{"compound": "Au2CaMg", "space_group": "P4/mmm", "system": "shear strain of +3.6% between the [100] and [001] directions", "method": "vdW-DF", "density of electronic states g(E) within roughly 0.2 eV on either side of the Fermi level [states/eV per atom]": 0.406, "mean carrier speed at the Fermi energy [10⁵ m/s]": 8.138, "strain energy [meV atom⁻¹]": 2.442, "shearing stress [GPa]": 1.073}
{"compound": "SrSnF6", "space_group": "P312", "system": "+3.6% shear strain between [11-20] and [1-100]", "method": "DFT (r2SCAN)", "average nearest-neighbour interatomic distance [Å]": 2.028, "shortest bond length from Sn to its first coordination sphere [Å]": 1.972, "maximum first-shell Sn–neighbour separation r_max [Å]": 1.974}
{"compound": "A15 Nb3Sb", "method": "DFT (PBEsol)", "λ_e-ph": 0.294, "electron mean free path at room temperature [nm]": 6.054, "expt.": "electron–phonon coupling constant 0.3 (A15)"}
{"compound": "Na2S4ScY", "space_group": "P2/m", "method": "DFT (PBEsol)", "mean clamped-ion dielectric constant": 5.809, "n_∞ (orientational average)": 2.410}